Ba₅F₂N₄Nb (Amm2), P_N (4-fold site), site fraction 1/16; HISS (remark: doubtful: the average over energy may be far from the value at the Fermi level itself, and can even change the other way); electronic density of states near the Fermi level (within about 0.4 eV): 0.136 states/eV per atom
ZrAgAl (Cmcm); DFT-r2SCAN; electronic density of states near the Fermi level (within about 0.2 eV): 0.435 states/eV per atom
LaV6Sn6 (P6/mmm), (10-11) surface, 8.4 Å film; DFT-PBEsol; electronic density of states near the Fermi level (within about 0.2 eV): 0.759 states/eV per atom
BaCF (C2/m), P substituting for C, 1 in 8; DFT-r2SCAN; substitution energy E_sub: 1.1 eV
ordered Hg₀.₂Zn₀.₈S₀.₂Te₀.₈ (R3m), (112̄0) surface plane, t_film = 4.3 Å; DFT-PBEsol; CBM depth below vacuum: 3.3 eV
CuLi₅S₈Sb₂ (P1); DFT-PBEsol; harmonic mean of the directional hole effective masses: 1.241 m_0; enthalpy of mixing ΔH_mix from the Pmn21 end members Cu₃SbS₄ and Li₃SbS₄: 1.266 meV atom⁻¹
In₈Mg (I4/mmm), Sn_Mg, site fraction 1/4; DFT-r2SCAN; electronic density of states near the Fermi level (within about 0.4 eV): 0.437 states/eV per atom
HfPtS3Se (Pm), sheet, 1 layer; HSE06+BSE; electron–hole binding energy of the lowest direct excitonic state: 0.644 eV; energy of the first bright exciton: 1.331 eV
P₂PdRb₂ (Cmcm); DFT-r2SCAN; unit cell dimension a: 6.601 Å; unit cell dimension b: 14.52 Å; unit cell dimension c: 6.041 Å; ρ: 3.891 g/cm3; average nearest-neighbour interatomic distance: 2.733 Å; shortest interatomic distance: 2.167 Å
AgScSn (P6₃mc), (101̄0) surface plane, t_film = 15.8 Å; DFT-HSE06; work function φ: 4.5 eV
Ga₂Hf₂W (P4/mbm), W_Hf[0], 30-atom supercell; rev-vdW-DF2; electronic density of states near the Fermi level (within about 0.4 eV): 0.506 states/eV per atom
CsSnFBr2 (P21/m), (010) surface, 10.9 Å film; DFT-HSE06; surface energy: 0.2 J m-2